Relaxed structures from a DFT study of CO2 adsorbed on fluorinated wurtzite ZnO(10-10), with 11.9 F per nm²

They can include metastable forms and reference structures, such as a clean host or a free molecule. Learned potentials proposed many of the starting structures, and made any amorphous part.

A slab (CF32O50Zn64), relaxed in r2SCAN+rVV10 with the first 72 atoms held:
147
Lattice="12.9027 0 0 0 10.3924 0 0 0 30" pbc="T T F"
F 0.228 5.084 5
F 6.679 5.086 5.002
F 0.231 10.291 5
F 6.679 10.28 5.001
F 3.348 4.795 5.56
F 9.8 4.792 5.567
F 3.35 9.99 5.565
F 9.803 9.985 5.575
Zn 5.143 0.086 6.165
Zn 11.598 0.092 6.163
Zn 5.142 5.278 6.165
Zn 11.596 5.282 6.166
Zn 1.609 5.006 6.352
Zn 8.059 5.004 6.354
Zn 1.609 10.204 6.354
Zn 8.057 10.197 6.355
O 4.894 1.881 6.752
O 11.345 1.885 6.753
O 4.891 7.072 6.755
O 11.343 7.074 6.755
F 1.657 1.815 6.924
F 8.106 1.809 6.923
F 1.655 7.01 6.924
F 8.105 7.008 6.924
Zn 6.365 2.623 7.646
Zn 12.816 2.628 7.646
O 0.067 4.546 7.565
O 6.515 4.541 7.564
Zn 6.362 7.818 7.645
Zn 12.815 7.821 7.645
O 0.065 9.74 7.562
O 6.511 9.736 7.564
Zn 3.394 2.386 7.68
Zn 9.843 2.387 7.68
Zn 3.392 7.582 7.68
Zn 9.842 7.583 7.68
F 2.96 4.326 7.984
F 9.396 4.321 7.989
F 2.952 9.521 7.987
F 9.393 9.515 7.994
Zn 0.012 5.168 9.414
Zn 6.463 5.165 9.413
Zn 0.011 10.362 9.412
Zn 6.462 10.361 9.413
O 0.015 1.943 9.505
O 6.466 1.941 9.506
O 0.015 7.141 9.506
O 6.466 7.138 9.506
O 3.229 1.921 9.574
O 9.68 1.92 9.573
O 3.228 7.118 9.574
O 9.68 7.115 9.574
Zn 3.212 5.186 9.766
Zn 9.664 5.185 9.766
Zn 3.213 10.382 9.767
Zn 9.664 10.382 9.767
Zn 1.595 2.583 10.441
Zn 4.875 2.57 10.447
Zn 8.046 2.583 10.441
Zn 11.327 2.569 10.447
Zn 1.595 7.781 10.441
Zn 4.876 7.765 10.447
Zn 8.047 7.78 10.441
Zn 11.326 7.766 10.447
O 1.552 4.545 10.519
O 4.884 4.542 10.481
O 8.002 4.544 10.52
O 11.336 4.541 10.481
O 1.551 9.742 10.519
O 4.884 9.737 10.481
O 8.002 9.741 10.52
O 11.336 9.738 10.481
O 1.552 1.965 12.311
O 4.896 1.962 12.349
O 7.998 1.956 12.315
O 11.347 1.961 12.345
Zn 4.907 5.174 12.347
Zn 11.347 5.173 12.349
O 4.891 7.149 12.344
O 11.342 7.149 12.344
O 1.549 7.166 12.309
O 7.998 7.156 12.312
Zn 4.898 10.381 12.341
Zn 11.373 10.379 12.338
Zn 1.575 0.002 12.377
Zn 1.561 5.203 12.369
Zn 8.02 5.191 12.378
Zn 8.022 10.383 12.378
Zn 3.217 7.808 13.044
Zn 3.217 2.61 13.05
Zn 9.664 2.586 13.062
Zn 9.665 7.799 13.052
O 3.227 4.548 13.197
O 9.683 4.525 13.209
O 3.238 9.744 13.222
O 9.706 9.738 13.18
O 6.46 4.539 13.334
O 0.007 4.558 13.336
O 6.448 9.745 13.32
O 0.017 9.752 13.34
Zn 0.018 2.588 13.424
Zn 6.473 2.57 13.444
Zn 0.012 7.782 13.42
Zn 6.465 7.775 13.426
F 9.407 1.737 14.849
F 2.982 1.762 14.838
F 9.403 6.914 14.821
F 2.95 6.969 14.832
Zn 3.367 5.022 15.085
Zn 9.834 4.966 15.108
Zn 3.419 10.206 15.115
Zn 9.884 10.197 15.075
Zn 6.383 0.034 15.177
Zn 12.826 0.047 15.195
Zn 6.353 5.215 15.189
Zn 12.805 5.254 15.187
O 0.068 1.967 15.273
O 6.512 1.954 15.31
O 6.491 7.133 15.274
O 0.068 7.17 15.273
F 8.134 9.49 15.634
F 1.651 4.436 15.884
F 8.101 4.418 15.883
F 1.68 9.64 15.888
O 4.842 4.514 16.046
O 11.33 4.507 16.064
O 4.901 9.719 16.09
O 11.34 9.705 16.073
Zn 8.069 7.606 16.437
Zn 1.601 2.439 16.476
Zn 1.612 7.644 16.474
Zn 8.027 2.414 16.555
Zn 5.091 2.726 16.631
Zn 5.138 7.902 16.634
Zn 11.589 2.719 16.661
Zn 11.591 7.909 16.659
F 3.328 2.209 17.276
F 9.792 2.286 17.282
F 3.355 7.43 17.259
F 9.799 7.414 17.252
F 0.22 2.54 17.829
F 6.602 2.743 17.848
F 0.23 7.746 17.824
F 6.704 7.84 17.803
O 7.749 0.262 17.99
C 6.851 0.151 18.731
O 5.969 0.037 19.464

A slab (CF32O50Zn64), relaxed in r2SCAN+rVV10 with the first 72 atoms held:
147
Lattice="12.9027 0 0 0 10.3924 0 0 0 30" pbc="T T F"
F 0.228 5.084 5
F 6.679 5.086 5.002
F 0.231 10.291 5
F 6.679 10.28 5.001
F 3.348 4.795 5.56
F 9.8 4.792 5.567
F 3.35 9.99 5.565
F 9.803 9.985 5.575
Zn 5.143 0.086 6.165
Zn 11.598 0.092 6.163
Zn 5.142 5.278 6.165
Zn 11.596 5.282 6.166
Zn 1.609 5.006 6.352
Zn 8.059 5.004 6.354
Zn 1.609 10.204 6.354
Zn 8.057 10.197 6.355
O 4.894 1.881 6.752
O 11.345 1.885 6.753
O 4.891 7.072 6.755
O 11.343 7.074 6.755
F 1.657 1.815 6.924
F 8.106 1.809 6.923
F 1.655 7.01 6.924
F 8.105 7.008 6.924
Zn 6.365 2.623 7.646
Zn 12.816 2.628 7.646
O 0.067 4.546 7.565
O 6.515 4.541 7.564
Zn 6.362 7.818 7.645
Zn 12.815 7.821 7.645
O 0.065 9.74 7.562
O 6.511 9.736 7.564
Zn 3.394 2.386 7.68
Zn 9.843 2.387 7.68
Zn 3.392 7.582 7.68
Zn 9.842 7.583 7.68
F 2.96 4.326 7.984
F 9.396 4.321 7.989
F 2.952 9.521 7.987
F 9.393 9.515 7.994
Zn 0.012 5.168 9.414
Zn 6.463 5.165 9.413
Zn 0.011 10.362 9.412
Zn 6.462 10.361 9.413
O 0.015 1.943 9.505
O 6.466 1.941 9.506
O 0.015 7.141 9.506
O 6.466 7.138 9.506
O 3.229 1.921 9.574
O 9.68 1.92 9.573
O 3.228 7.118 9.574
O 9.68 7.115 9.574
Zn 3.212 5.186 9.766
Zn 9.664 5.185 9.766
Zn 3.213 10.382 9.767
Zn 9.664 10.382 9.767
Zn 1.595 2.583 10.441
Zn 4.875 2.57 10.447
Zn 8.046 2.583 10.441
Zn 11.327 2.569 10.447
Zn 1.595 7.781 10.441
Zn 4.876 7.765 10.447
Zn 8.047 7.78 10.441
Zn 11.326 7.766 10.447
O 1.552 4.545 10.519
O 4.884 4.542 10.481
O 8.002 4.544 10.52
O 11.336 4.541 10.481
O 1.551 9.742 10.519
O 4.884 9.737 10.481
O 8.002 9.741 10.52
O 11.336 9.738 10.481
O 1.549 1.97 12.309
O 4.891 1.953 12.343
O 7.999 1.959 12.312
O 11.342 1.952 12.344
Zn 4.898 5.184 12.341
Zn 11.373 5.183 12.338
O 1.552 7.161 12.311
O 4.896 7.158 12.35
O 7.998 7.152 12.315
O 11.347 7.157 12.346
Zn 4.907 10.37 12.347
Zn 11.347 10.369 12.35
Zn 1.56 0.007 12.369
Zn 1.576 5.198 12.377
Zn 8.022 5.187 12.377
Zn 8.02 10.387 12.378
Zn 3.217 2.611 13.044
Zn 3.217 7.806 13.05
Zn 9.665 2.603 13.053
Zn 9.664 7.781 13.063
O 3.238 4.547 13.222
O 9.706 4.542 13.18
O 3.227 9.744 13.197
O 9.683 9.721 13.209
O 6.448 4.548 13.32
O 0.017 4.556 13.34
O 6.46 9.735 13.334
O 0.007 9.754 13.336
Zn 0.012 2.585 13.42
Zn 6.465 2.578 13.427
Zn 0.018 7.784 13.424
Zn 6.473 7.766 13.444
F 9.402 1.717 14.821
F 2.95 1.772 14.832
F 9.407 6.933 14.85
F 2.982 6.958 14.838
Zn 3.419 5.01 15.116
Zn 9.884 5.001 15.076
Zn 3.368 10.217 15.085
Zn 9.834 10.162 15.108
Zn 6.352 0.018 15.189
Zn 12.805 0.057 15.187
Zn 6.384 5.231 15.176
Zn 12.826 5.243 15.195
O 6.491 1.937 15.274
O 0.068 1.973 15.272
O 0.069 7.163 15.273
O 6.513 7.151 15.31
F 8.134 4.292 15.633
F 1.68 4.443 15.887
F 1.651 9.632 15.884
F 8.101 9.613 15.883
O 4.842 9.709 16.045
O 4.901 4.523 16.089
O 11.341 4.509 16.074
O 11.331 9.703 16.065
Zn 8.069 2.409 16.437
Zn 1.612 2.447 16.474
Zn 1.602 7.635 16.477
Zn 5.138 2.706 16.635
Zn 8.028 7.61 16.555
Zn 5.092 7.921 16.631
Zn 11.592 2.713 16.659
Zn 11.59 7.915 16.662
F 3.355 2.233 17.258
F 9.8 2.218 17.251
F 3.33 7.402 17.275
F 9.794 7.482 17.283
F 0.231 2.549 17.824
F 6.705 2.647 17.802
F 0.221 7.737 17.83
F 6.603 7.94 17.847
O 7.744 5.46 17.99
C 6.835 5.349 18.717
O 5.941 5.237 19.434

A slab (CF32O50Zn64), relaxed in r2SCAN+rVV10 with the first 72 atoms held:
147
Lattice="12.9027 0 0 0 10.3924 0 0 0 30" pbc="T T F"
F 0.228 5.084 5
F 6.679 5.086 5.002
F 0.231 10.291 5
F 6.679 10.28 5.001
F 3.348 4.795 5.56
F 9.8 4.792 5.567
F 3.35 9.99 5.565
F 9.803 9.985 5.575
Zn 5.143 0.086 6.165
Zn 11.598 0.092 6.163
Zn 5.142 5.278 6.165
Zn 11.596 5.282 6.166
Zn 1.609 5.006 6.352
Zn 8.059 5.004 6.354
Zn 1.609 10.204 6.354
Zn 8.057 10.197 6.355
O 4.894 1.881 6.752
O 11.345 1.885 6.753
O 4.891 7.072 6.755
O 11.343 7.074 6.755
F 1.657 1.815 6.924
F 8.106 1.809 6.923
F 1.655 7.01 6.924
F 8.105 7.008 6.924
Zn 6.365 2.623 7.646
Zn 12.816 2.628 7.646
O 0.067 4.546 7.565
O 6.515 4.541 7.564
Zn 6.362 7.818 7.645
Zn 12.815 7.821 7.645
O 0.065 9.74 7.562
O 6.511 9.736 7.564
Zn 3.394 2.386 7.68
Zn 9.843 2.387 7.68
Zn 3.392 7.582 7.68
Zn 9.842 7.583 7.68
F 2.96 4.326 7.984
F 9.396 4.321 7.989
F 2.952 9.521 7.987
F 9.393 9.515 7.994
Zn 0.012 5.168 9.414
Zn 6.463 5.165 9.413
Zn 0.011 10.362 9.412
Zn 6.462 10.361 9.413
O 0.015 1.943 9.505
O 6.466 1.941 9.506
O 0.015 7.141 9.506
O 6.466 7.138 9.506
O 3.229 1.921 9.574
O 9.68 1.92 9.573
O 3.228 7.118 9.574
O 9.68 7.115 9.574
Zn 3.212 5.186 9.766
Zn 9.664 5.185 9.766
Zn 3.213 10.382 9.767
Zn 9.664 10.382 9.767
Zn 1.595 2.583 10.441
Zn 4.875 2.57 10.447
Zn 8.046 2.583 10.441
Zn 11.327 2.569 10.447
Zn 1.595 7.781 10.441
Zn 4.876 7.765 10.447
Zn 8.047 7.78 10.441
Zn 11.326 7.766 10.447
O 1.552 4.545 10.519
O 4.884 4.542 10.481
O 8.002 4.544 10.52
O 11.336 4.541 10.481
O 1.551 9.742 10.519
O 4.884 9.737 10.481
O 8.002 9.741 10.52
O 11.336 9.738 10.481
Zn 4.918 0.001 12.328
O 8.043 1.949 12.313
O 11.383 1.946 12.314
O 1.598 1.969 12.329
Zn 11.335 5.18 12.338
O 4.868 7.144 12.336
O 1.535 7.17 12.304
O 7.976 7.158 12.311
O 11.322 7.159 12.344
Zn 1.552 0.01 12.363
O 4.922 1.969 12.365
Zn 1.56 5.201 12.379
Zn 4.879 5.165 12.358
Zn 7.998 5.192 12.373
Zn 8.026 10.384 12.37
Zn 11.35 10.372 12.36
Zn 3.202 7.807 13.042
Zn 9.643 7.803 13.041
Zn 3.247 2.613 13.111
Zn 9.706 2.573 13.067
O 3.214 4.549 13.228
O 9.665 4.52 13.173
O 9.679 9.736 13.244
O 3.246 9.756 13.198
O 12.891 4.562 13.318
O 6.452 9.692 13.303
Zn 0.029 2.594 13.41
Zn 6.512 2.605 13.445
O 6.443 4.569 13.354
Zn 6.431 7.718 13.447
Zn 0.001 7.784 13.418
O 0.013 9.757 13.35
F 2.904 6.938 14.793
F 9.348 6.91 14.805
F 9.942 1.764 14.857
F 3.112 1.875 14.979
Zn 3.322 10.335 15.025
Zn 6.547 0.044 15.08
Zn 3.316 4.977 15.148
Zn 9.799 4.964 15.062
Zn 9.862 10.158 15.149
Zn 12.844 0.053 15.213
O 6.812 1.887 15.204
O 0.091 1.968 15.245
Zn 6.289 5.197 15.24
Zn 12.69 5.268 15.166
O 6.437 7.143 15.306
O 0.031 7.171 15.261
F 8.079 4.524 15.908
F 1.538 4.593 15.897
F 8.135 9.47 15.895
F 1.729 9.59 15.877
O 4.809 4.385 16.036
O 11.261 4.417 16.011
O 4.897 9.76 15.956
O 11.368 9.733 16.119
Zn 1.649 7.543 16.421
Zn 11.318 2.574 16.516
Zn 8.123 7.428 16.453
Zn 1.291 2.626 16.622
Zn 7.867 2.576 16.637
Zn 11.658 7.946 16.702
Zn 5.291 7.515 16.976
Zn 4.767 2.789 17.073
F 3.39 7.188 17.201
F 9.888 7.379 17.23
F 9.571 2.186 17.322
C 4.938 10.12 17.311
O 4.635 0.893 17.61
F 2.857 2.894 17.565
F 12.714 2.405 17.838
F 6.912 6.826 17.819
F 0.329 7.732 17.811
F 6.517 2.968 17.906
O 5.283 9.191 18.064

A slab (CF32O50Zn64), relaxed in r2SCAN+rVV10 with the first 72 atoms held:
147
Lattice="12.9027 0 0 0 10.3924 0 0 0 30" pbc="T T F"
F 0.228 5.084 5
F 6.679 5.086 5.002
F 0.231 10.291 5
F 6.679 10.28 5.001
F 3.348 4.795 5.56
F 9.8 4.792 5.567
F 3.35 9.99 5.565
F 9.803 9.985 5.575
Zn 5.143 0.086 6.165
Zn 11.598 0.092 6.163
Zn 5.142 5.278 6.165
Zn 11.596 5.282 6.166
Zn 1.609 5.006 6.352
Zn 8.059 5.004 6.354
Zn 1.609 10.204 6.354
Zn 8.057 10.197 6.355
O 4.894 1.881 6.752
O 11.345 1.885 6.753
O 4.891 7.072 6.755
O 11.343 7.074 6.755
F 1.657 1.815 6.924
F 8.106 1.809 6.923
F 1.655 7.01 6.924
F 8.105 7.008 6.924
Zn 6.365 2.623 7.646
Zn 12.816 2.628 7.646
O 0.067 4.546 7.565
O 6.515 4.541 7.564
Zn 6.362 7.818 7.645
Zn 12.815 7.821 7.645
O 0.065 9.74 7.562
O 6.511 9.736 7.564
Zn 3.394 2.386 7.68
Zn 9.843 2.387 7.68
Zn 3.392 7.582 7.68
Zn 9.842 7.583 7.68
F 2.96 4.326 7.984
F 9.396 4.321 7.989
F 2.952 9.521 7.987
F 9.393 9.515 7.994
Zn 0.012 5.168 9.414
Zn 6.463 5.165 9.413
Zn 0.011 10.362 9.412
Zn 6.462 10.361 9.413
O 0.015 1.943 9.505
O 6.466 1.941 9.506
O 0.015 7.141 9.506
O 6.466 7.138 9.506
O 3.229 1.921 9.574
O 9.68 1.92 9.573
O 3.228 7.118 9.574
O 9.68 7.115 9.574
Zn 3.212 5.186 9.766
Zn 9.664 5.185 9.766
Zn 3.213 10.382 9.767
Zn 9.664 10.382 9.767
Zn 1.595 2.583 10.441
Zn 4.875 2.57 10.447
Zn 8.046 2.583 10.441
Zn 11.327 2.569 10.447
Zn 1.595 7.781 10.441
Zn 4.876 7.765 10.447
Zn 8.047 7.78 10.441
Zn 11.326 7.766 10.447
O 1.552 4.545 10.519
O 4.884 4.542 10.481
O 8.002 4.544 10.52
O 11.336 4.541 10.481
O 1.551 9.742 10.519
O 4.884 9.737 10.481
O 8.002 9.741 10.52
O 11.336 9.738 10.481
O 4.891 1.948 12.337
O 1.542 1.975 12.309
O 8.013 1.955 12.311
Zn 4.882 5.177 12.339
Zn 11.352 5.185 12.345
O 4.883 7.148 12.33
O 8.014 7.141 12.323
O 1.552 7.173 12.316
Zn 4.922 10.369 12.344
Zn 11.347 10.38 12.347
Zn 1.569 0.012 12.365
O 11.339 1.966 12.35
Zn 1.56 5.21 12.372
Zn 8.011 5.173 12.379
O 11.35 7.162 12.36
Zn 8.04 10.383 12.383
Zn 3.219 2.613 13.03
Zn 3.22 7.82 13.042
Zn 9.663 2.609 13.082
Zn 9.667 7.769 13.093
O 3.217 4.548 13.207
O 9.692 4.556 13.216
O 9.699 9.71 13.218
O 3.238 9.755 13.192
O 6.432 4.522 13.294
O 6.474 9.714 13.32
O 0.011 9.765 13.33
Zn 0.013 2.616 13.414
Zn 6.469 2.555 13.429
O 0.005 4.585 13.351
Zn 6.457 7.747 13.41
Zn 0.024 7.796 13.435
F 9.415 1.679 14.83
F 2.954 1.795 14.822
F 3.041 6.951 14.83
F 9.448 7.008 14.961
Zn 3.387 4.97 15.107
Zn 9.8 4.999 15.125
Zn 9.874 10.125 15.119
Zn 3.409 10.259 15.074
Zn 12.854 0.121 15.153
Zn 6.306 5.168 15.162
Zn 12.8 5.281 15.205
O 6.427 7.086 15.246
Zn 6.396 10.355 15.188
O 6.506 1.878 15.254
O 0.074 2.03 15.274
O 0.157 7.19 15.294
F 8.058 4.225 15.601
F 8.145 9.48 15.848
F 1.689 9.647 15.837
F 1.652 4.47 15.91
O 4.854 4.391 16.043
O 4.859 9.702 16.041
O 11.31 4.557 16.08
O 11.398 9.782 16.082
Zn 1.763 7.631 16.422
Zn 8.054 2.367 16.453
Zn 1.607 2.469 16.496
Zn 7.952 7.489 16.466
Zn 5.129 2.605 16.643
Zn 5.116 7.916 16.634
Zn 11.584 2.755 16.662
Zn 11.89 8.081 16.733
F 9.798 2.254 17.249
F 3.329 2.149 17.266
F 3.428 7.286 17.291
O 8.748 5.946 17.495
O 10.277 7.535 17.666
F 6.675 2.463 17.804
F 0.214 2.592 17.833
F 6.644 7.966 17.807
C 9.818 6.403 17.939
F 0.523 7.881 17.869
F 10.498 5.646 18.773
